Computed values

Calculations on the reaction Rh(acac)* → Rh(CH3C(O)CHC(CH2)O)* + H* on Rh(111) (acac: acetylacetonate) with rev-vdW-DF2 (remark: this method puts whole depositions too far uphill) yield a reaction energy for separately adsorbed reactants and products of -0.53 eV.

With RPBE//rev-vdW-DF2, we obtain for the reaction IrH(PF3)3* → Ir(PF3)3* + H* on Ir(111) (remark: this method puts whole depositions too far uphill) a reaction energy for separately adsorbed reactants and products of -0.40 eV.

Calculations on the reaction AlCpI* → Al(Cp)* + I* on Al-terminated θ-CuAl2(001) with optB88-vdW//rev-vdW-DF2 (remark: this method puts whole depositions too far uphill) yield a reaction energy for separately adsorbed reactants and products of 0.17 eV.

With optB88-vdW//rev-vdW-DF2, we obtain for CH₃N(CH)CHCHN(CH₂)CH₂(ads) → CH₃N(C)CHCHN(CH₂)CH₂(ads) + H(ads) on Ni-terminated δ-Ni₂Si(100) (axes b < a < c) (remark: not checked against measurements) a reaction energy for separately adsorbed reactants and products of 0.55 eV.

Calculations on the reaction Mo(C6H6)2 → Mo(C6H6)* + C6H6 on amorphous Al₂O₃ surface bearing 7.2 OH groups per nm² (1.11 nm² cell) with rev-vdW-DF2//r2SCAN+rVV10 (remark: not checked against measurements; a structure isn't fully relaxed; one patch of a glass that a learned potential made; other bonds change too; the slab has a lower form) yield a ΔE_rxn (separated reactants → separated products) of 0.94 eV.

Calculations on *MoCl₅ + *H → *MoCl₄ + *HCl on Mo(110) with r2SCAN+rVV10//rev-vdW-DF2 (remark: this method puts whole depositions too far uphill) yield a reaction energy for separately adsorbed reactants and products of 1.36 eV.

Calculations on the reaction MoCl5 → MoCl4* + Cl* at a full inhibitor layer of iodoethane (bound by EtI → C2H4* + I* + ½ H2; 2.7 per nm²), less one molecule per cell, on bare W(110) surface (1.48 nm² cell) with rev-vdW-DF2//r2SCAN+rVV10 (remark: not checked against measurements; its electronic state is in doubt; the inhibitors move aside, over an unknown barrier; the reference layer relaxed to a lower form) yield an energy change of reaction from isolated reactants to adsorbed products of -5.33 eV.

Calculations on the reaction HfCl4 → HfCl3* + Cl* at a full inhibitor layer of aniline (bound by aniline + OH* → C6H6N* + H2O; 4.3 per nm²), less one molecule per cell, on amorphous InGaZnO₄ surface bearing 6.9 OH groups per nm² (1.16 nm² cell) with HSE06-D3(BJ)//r2SCAN+rVV10 (remark: not checked against measurements; one patch of a glass that a learned potential made; the slab has a lower form) yield an energy change of reaction from isolated reactants to adsorbed products of -1.31 eV.

With r2SCAN+rVV10//rev-vdW-DF2, we obtain for SiH₂Cl* dissociation to SiHCl* + H* over the hexagonal MoSi₂(10-11) surface with Si termination (remark: not checked against measurements; a pose with a barely broken bond is lower) a reaction energy for separately adsorbed reactants and products of -0.70 eV.

With optB88-vdW//r2SCAN+rVV10, we obtain for the reaction hexyne → C6H10* (in which the surface's Si-N bond parts; hexyne = 3-hexyne) on amorphous Si₃N₄ with 4.3 NH₂ and 4.3 NH per 100 Å² of surface (1.16 nm² cell) (remark: not checked against measurements; its edge-sharing tetrahedra may be unusually reactive; one patch of a glass that a learned potential made; the reference surface relaxed to a lower form; the slab has a lower form; the surface rearranged as it relaxed) a reaction energy from the separated reactants to the adsorbed products, with the surface annealed of -1.80 eV.

With RPBE//rev-vdW-DF2, we obtain for cyclo[CH₂CH₂CH₂CHCH]* dissociation to cyclo[CH₂CH₂CHCHCH]* + H* over the Sc/Si-terminated (010) surface of ScSi (indexed with c < a < b) (remark: not checked against measurements; the program warned about an electronic state) a reaction energy for separately adsorbed reactants and products of -0.18 eV.

With r2SCAN+rVV10, we obtain for the reaction Al-N + H2O → Al-OH + H-N of one molecule with one Al-N bond in amorphous AlN (at one 1.86 Å bond picked for a low product, with the attacked Al bonded to 4 N, and the leaving N to 4 Al at angles of 94°, 101° and 139° to the bond) (remark: this method missed its lab check on reaction energies; a learned potential made the glass; other bonds change too; the search is unsure in glasses with a metal; the molecule falls apart with no barrier; the attacked bond doesn't fully break) a net reaction energy E_rxn (reference: molecule in vacuum and empty glass matrix, negative values favorable) of -2.32 eV.

With RPBE//rev-vdW-DF2, we obtain for *CH₃NC(CH₂)NCH₂ + *O → *CH₃NC(CH₂)NCH + *OH on Ru(10-11) (remark: not checked against measurements) a reaction energy for separately adsorbed reactants and products of 0.37 eV.

Calculations on the reaction tBuCOOH → O2CtBu* + H* (by O-H scission, with the H going to the surface's N; tBuCOOH = pivalic acid) on clean (100) surface of TiN (1.16 nm² cell) with r2SCAN+rVV10 (remark: not checked against measurements) yield an energy change of reaction from isolated reactants to adsorbed products of -2.02 eV.

With rev-vdW-DF2//r2SCAN+rVV10, we obtain for the reaction O-H* + HfCp(NMe2)3 → O-Hf(C5H5)(NMe2)2* + HNMe2 (HfCp(NMe2)3 = (cyclopentadienyl)tris(dimethylamido)hafnium) at a full inhibitor layer of butylamine (bound by BuNH2 + OH* → C4H10N* + H2O; 4.2 per nm²), less one molecule per cell, on amorphous HfO₂ surface bearing 6.7 OH groups per nm² (1.19 nm² cell) (remark: not checked against measurements; a surface atom is drawn up, over an unknown barrier; one patch of a glass that a learned potential made; the separated products may be too high) a ΔE_rxn (separated reactants → separated products) of -0.05 eV.

With r2SCAN+rVV10, we obtain for the etch step (*Si)SiH(OH)2 → *SiH + Si(OH)2(g) (Si(OH)2 leaving) on Si(111) with one H on each top Si atom (1.15 nm² cell) (remark: not checked against measurements) a ΔEr for forming the adsorbed products, before they desorb of 1.59 eV.

With rev-vdW-DF2, we obtain for the elementary step Al(C₂H₅)₃I* + * → Al(C₂H₅)₃* + I* on Al₃Ta(110) with Al termination (remark: this method puts whole depositions too far uphill) a reaction energy for separately adsorbed reactants and products of -0.45 eV.

Calculations on the reaction AlH3(N(CH3)3)* → AlH2(N(CH3)3)* + H* on Al-terminated RuAl(100) with r2SCAN+rVV10//rev-vdW-DF2 (remark: this method puts whole depositions too far uphill) yield a reaction energy for separately adsorbed reactants and products of 0.79 eV.

Calculations on the reaction [C2H3O2]* + HfCl4 → Cl* + [C2H3O2]HfCl3 at a full inhibitor layer of acetic acid (bound by AcOH + OH* → C2H3O2* + H2O; 3.4 per nm²), less one molecule per cell, on amorphous WO₃ with an OH density of 4.1 nm⁻², as a model of native W oxide (1.46 nm² cell) with HSE06-D3(BJ)//r2SCAN+rVV10 (remark: not checked against measurements; one patch of a glass that a learned potential made) yield a ΔE_rxn (separated reactants → separated products) of -0.29 eV.

Calculations on *CH₂CHCH₂O → *CH₂CHCHO + *H over Cu(111) with rev-vdW-DF2 (remark: not checked against measurements) yield a reaction energy for separately adsorbed reactants and products of 0.18 eV.

With rev-vdW-DF2 on r2SCAN+rVV10 geometries, we obtain for the reaction Ta-N + HF → Ta-F + H-N of one molecule with one Ta-N bond in Ta₃N₅ (amorphous) (at one 1.91 Å bond picked for a low product, with the attacked Ta bonded to 4 N, and the leaving N to 3 Ta at angles of 109° and 133° to the bond) (remark: the same calculation in r2SCAN+rVV10 missed its lab check on reaction energies; a learned potential made the glass; other bonds change too; the search is unsure in glasses with a metal; the molecule splits at another bond first; the attacked bond doesn't fully break) a net reaction energy E_rxn (reference: molecule in vacuum and empty glass matrix, negative values favorable) of -1.64 eV.

With HSE06-D3(BJ)//r2SCAN+rVV10 with a CCSD(T) cluster correction, we obtain for the reaction Br* + H* → HBr(g) (recombinative desorption) at two neighbouring rebonded atoms at a step's foot (Si-Br and Ge-H) on Si(001)-(2×1):Cl surface with SB steps of the rebonded type, bare only at the reaction site (4.73 nm² cell) (remark: not checked against measurements) a reaction energy, final state = products on the surface before desorption of 2.38 eV.

With r2SCAN+rVV10, we obtain for the reaction Ga (adatom) + Ge (top layer) → Ga (top layer) + Ge (adatom) (an adatom's exchange into the top layer) on unpassivated, adsorbate-free Ge(001) surface, 2×1 (2.56 nm² cell) (remark: not checked against measurements) a reaction energy of 0.36 eV.

Calculations on the breakup of surface-bound SiF₂CH₃ into surface-bound SiFCH₃ and F fragments on (021)-oriented, Si-terminated C49 TiSi₂ (crystal axes chosen so that a < c < b) with rev-vdW-DF2 (remark: not checked against measurements) yield a reaction energy for separately adsorbed reactants and products of 0.14 eV.